First-principles data

Compound	Space group	Case	Functional	Remark	Result
monoclinic Ba2Nb6O15(TeO3)2 (20-1)	No. 12	outermost layer half a layer of O, subsurface 3 O	r2SCAN	-	displacement of surface oxygen atoms away from the middle of the slab -0.10 Å
InSbS4	P2/m	(011) surface, ending in half a plane of Sb over 2 S	r2SCAN+rVV10	-	displacement of surface antimony atoms away from the middle of the slab -0.01 Å
tetragonal Hf3SiO8	No. 121	O monovacancy, 8i site at (0.2, 0.2, 0.42)	r2SCAN with HSE06 band edges	-	PL FWHM (300 K, hole capture, initial charge -1) 0.59 eV
orthorhombic Ca3SiO (010)	No. 62	outermost layer half a layer of Ca, subsurface CaSi, from the bulk band edges	r2SCAN	The ionisation energy lies outside the usual range, so it may be wrong	ionization energy 2.04 eV
Pb3ZrTi2O9	Cm	O vacancy, site 2a at 0.12 0 0.66, in the growth that favours it most	r2SCAN with HSE06 band edges	further charges may be stable	charge-state +2 formation energy (EF at the VB maximum) -2.37 eV; charge-state +1 formation energy (EF at the VB maximum) 0.38 eV; charge-state 0 formation energy (EF at the VB maximum) 3.05 eV
α-Al2O3	-	Mo replacing Al	HSE06	-	emission linewidth at 300 K for electron capture by the +1 charge state 0.80 eV
YAM (Y4Al2O9)	-	Y self-interstitial	r2SCAN with HSE06 band edges	-	ZPL (h⁺ capture at q = +2) 4.74 eV; Franck-Condon shift dFC for capture of a hole by a center of charge +2 1.09 eV; emission maximum assuming radiative hole capture by a center of charge +2 3.65 eV; PL FWHM (300 K, hole capture, initial charge +2) 0.67 eV
tetragonal Li4UO5	No. 87	Mg replacing Li	r2SCAN with HSE06 band edges	-	E(+1/0) - E_VBM 2.86 eV; E_CBM - E(+1/0) 1.17 eV
monoclinic MgTeO4	No. 13	O monovacancy, 4g site at (0.24, 0.12, 0.59)	r2SCAN with HSE06 band edges	further charges may be stable	emission linewidth at 300 K for electron capture by the +1 charge state 0.68 eV
orthorhombic Y2TiO5	Pnma	(001) surface, ending in YO over O	r2SCAN	-	filled surface-state position with respect to the VB maximum 0.24 eV; empty surface state depth below EC 0.46 eV; directionally averaged tensile surface stress 2.4 N/m
cubic Sc4C3	No. 220	H interstitial defect, under the most favorable growth conditions for the defect	r2SCAN with HSE06 band edges	-	defect formation energy with EF halfway between the VBM and CBM 1.47 eV
Ag2MnCl6	R-3	-	r2SCAN+U+rVV10	-	atomic volume 21.7 Å³/atom
CeMg2Ni9	R-3m	(10-11) surface, ending in half a plane of Ce over Ni	r2SCAN	-	displacement of surface cerium atoms away from the middle of the slab -0.14 Å
Hf3C2N	Immm	(001) surface, ending in half a plane of HfN over HfC	r2SCAN	-	displacement of surface nitrogen atoms away from the middle of the slab -0.17 Å; displacement of surface hafnium atoms away from the middle of the slab -0.23 Å
cubic Ni2GaO4 (111)	No. 227	outermost layer half a layer of Ni, subsurface Ga	r2SCAN	-	directionally averaged tensile surface stress -0.9 N/m
tetragonal Ca5Ag4Zn (001)	No. 123	outermost layer Ag, subsurface Ca, Ag, Ca, Ag, Ca and Zn and, on the other side, outermost layer Ca, subsurface Ag, Ca and Zn	r2SCAN	-	average surface energy of the two slab faces 0.80 J m⁻²; average tensile surface stress (τ11 + τ22)/2 0.2 N/m
rhombohedral Ba3Sc4O9	No. 166	O monovacancy, Wyck. 18h, x/a = 0.16, y/b = 0.84, z/c = 0.78	r2SCAN with HSE06 band edges	further charges may be stable	N_unpaired (q = +2) 0.00; N_unpaired (q = +1) 1; N_unpaired (q = 0) 0.00
o-HfO2	No. 29	Hf monovacancy	HSE06	v_Hf(0) can rearrange into a lower defect; the host may rearrange around v_Hf(0); v_Hf can rearrange into a lower defect; shallow levels aren't counted	max. stable charge state 0 e
rhombohedral LaAlO3	R-3c	N on O's site next to a vacancy of Al	PBE0	-	binding energy (> 0 is attractive) for N_O[+3] + V_Al[-2] ⇌ (N_O–V_Al)[+1] 5.41 eV; binding energy (> 0 is attractive) for N_O[0] + V_Al[-3] ⇌ (N_O–V_Al)[-3] -0.10 eV; binding energy (> 0 is attractive) for N_O[-1] + V_Al[-3] ⇌ (N_O–V_Al)[-4] -1.00 eV
cubic ordered Cd0.125Zn0.875Se	No. 216	Se self-interstitial	HSE06	-	E(+1/0) - E_VBM 0.37 eV; E_CBM - E(+1/0) 1.85 eV
FeSi-type OsSi	P213	(100) surface, ending in Os over Si, from the bulk band edges	HSE06	-	ionization energy 4.94 eV
RbPaS3	Pm-3m	interstitial Pa	r2SCAN+rVV10 with HSE06 band edges	further charges may be stable	ZPL (h⁺ capture at q = +2) 1.19 eV; Franck-Condon shift dFC for capture of a hole by a center of charge +2 0.25 eV; emission maximum assuming radiative hole capture by a center of charge +2 0.94 eV; PL FWHM (300 K, hole capture, initial charge +2) 0.27 eV
rhombohedral Sc2(CN2)3	No. 167	N monovacancy	r2SCAN with HSE06 band edges	further charges may be stable	ZPL (h⁺ capture at q = 0) 3.52 eV; Franck-Condon shift dFC for capture of a hole by a center of charge 0 0.74 eV; mean energy of the phonons coupled to hole capture by a centre of charge 0 100 meV; classical barrier for nonradiative hole capture in charge state 0 2.63 eV; emission maximum assuming radiative hole capture by a center of charge 0 2.78 eV; PL FWHM (300 K, hole capture, initial charge 0) 0.65 eV
tetragonal ordered Mg0.2Cd0.8Se	No. 82	In replacing Cd	DD-RSH-CAM	-	E(+1/0) - E_VBM 2.49 eV; E_CBM - E(+1/0) 0.02 eV
inverse spinel Zn2SnO4	Imma	Zn migration by the vacancy mechanism, charge: 2, path: the easiest	HSE06 on a learned potential's paths	-	migration barrier 0.20 eV
rhombohedral La3ScO6 (01-12)	No. 148	outermost layer O (out of LaO2), subsurface LaO (out of LaO2) and La, from the bulk band edges	HSE06	-	electron affinity (EA) 0.63 eV
SrPd2GaAl	P4/nmm	(101) surface, ending in half a plane of Sr over PdGa	r2SCAN	-	directionally averaged tensile surface stress 0.9 N/m
monoclinic ordered Hf0.5Zr0.5O2	No. 7	complex formed by La replacing Hf and Y replacing Zr, compositionally ordered alloy	PBE0	-	E(0/-2) - E_VBM 1.45 eV
zircon-type HfSiO4	-	Ni hopping between interstitial positions, q = +2, unpaired electrons: 2	r2SCAN	this method missed its lab check	diffusion barrier along [0 0 1] 0.81 eV
monoclinic C12H8Ca2O6 (001)	No. 14	outermost layer H2O (out of C2H2O), subsurface CaC2H, C, 2 C (out of C2H2O) and CO2, from the bulk band edges	HSE06	-	electron affinity (EA) 2.66 eV
Ta2Ru	I4/mmm	(101) surface, ending in half a plane of Ru over Ta	r2SCAN	-	directionally averaged tensile surface stress 3.1 N/m
orthorhombic ordered Cd0.2Zn0.8Te0.8Se0.2 (010)	No. 44	outermost layer Te, subsurface Zn and Zn, from the bulk band edges	HSE06	-	electron affinity (EA) 3.68 eV